Simulation summary

trinickel aluminide (Ni3Al) (#221), L1₂, sheared along [-1-12] on (111), normal and other shear stresses relaxed
functional: PBEsol
remark: past the first instability in PBEsol
min. Ni-Ni distance at max. stress (neighbors defined at zero strain): 2.32 angstrom
largest separation of initially neighboring nickel atoms at the highest stress reached: 2.78 angstrom
d_min(Ni–Al) at peak stress (neighbor pairs of the unstrained lattice): 2.32 angstrom
maximum Ni–Al bond length at peak stress (bonds as defined in the unstrained crystal): 2.78 angstrom